Computed values

rearranged form of fluorinated rutile TiO2(110), with terminal F and bridging F, recoil ejection of F from the surface, outermost F atom with 1 F-Ti bond to the surface, recoil along the outward surface normal, 1.15 nm² cell, 0 K | r²SCAN | fluorine–titanium bond length to the surface before the kick: 1.76 Å | initial Bader charge of the F recoil atom: -0.56 e | mean Bader charge on the bonded Ti neighbors before the kick: 2.36 e